First-principles data

[LDA] In₅Te₆ (space group C2/m, no. 12): electronic density of states near the Fermi level (within about 0.4 eV) = 0.296 states/eV per atom
[r²SCAN+SOC] Sn₂InAuNi₈ (space group P3m1, no. 156): electronic density of states near the Fermi level (within about 0.4 eV) = 0.823 states/eV per atom